Computed values

Within DFT (PBEsol), NbPd in P4/mmm, tetragonal is found to have a formation energy of -0.34 eV per atom.
Within RPA@r²SCAN, Cu$_4$P in I4/m, tetragonal (remark: doubtful: it includes the strain energy of another functional's geometry) is found to have a formation energy of 0.03 eV per atom.
BeCdGeSO$_3$ in P1, triclinic was studied in r²SCAN+D3(BJ), where its electron effective mass equals 0.30 electron masses.
Within hybrid DFT (HSE06), Ag2B2SeTe3 in C2 is found to have a calculated band gap of 1.82 eV.
Within PET-OMat-S (machine-learned potential), InTa$_3$B$_8$ in P6/mmm, hexagonal is found to have a volume of 10.5 Å³ per atom.
LuAlB2O6 in R-3 was studied in DFT (r2SCAN), where its electron effective mass equals 1.35 electron masses.
Sn3Si7 in I-4m2 (-1.5% biaxial strain in the (001) plane, other dimensions held) was studied in DFT-LDA, where its density of states within about 0.2 eV of the Fermi level equals 0.156 states/eV per atom, its energy relative to the unstrained cell equals 5.996 meV/atom and its mean in-plane stress, positive in tension equals -2.725 GPa.
PdZn$_3$ in Cmcm, orthorhombic was studied in DFT (r2SCAN), where its formation energy equals -0.31 eV per atom.
BaLaCuS2Se in Cmcm was studied in r²SCAN+D4, where its volume equals 26.4 Å³ per atom.
Within HSE06+D3(BJ), InAlS$_3$ in C2/m, monoclinic is found to have an electron effective mass of 0.28 electron masses.
Within PET-OMat-S (machine-learned potential), Cd$_5$HgTe$_6$ in P31m, trigonal (remark: without LO-TO splitting) is found to have a highest zone-center phonon of 140 cm⁻¹.
Within EAM (force field), Ta$_5$W in P4/mmm, tetragonal (remark: without LO-TO splitting) is found to have a highest zone-center phonon of 154 cm⁻¹.
NbNiPt$_2$ in Pmmn, orthorhombic was studied in DFT (PBEsol), where its calculated band gap equals 0.00 eV.
Within DFT (PBEsol), germanium disulfide (GeS$_2$) in P3$_1$21, trigonal (+1.5% biaxial strain parallel to (0001)) is found to have an energy relative to the unstrained cell of 1.814 meV/atom and a mean in-plane stress, positive in tension of 0.833 GPa.
Within DFT (PBEsol), Lu2AlGaN4 in C2/m (on the lattice of Sc2AlGaN4) (remark: without LO-TO splitting) is found to have a highest zone-center phonon of 705 cm⁻¹.
Ag2HgGeSe2Te2 in Fmm2 was studied in DFT-LDA, where its formation energy equals -0.08 eV per atom.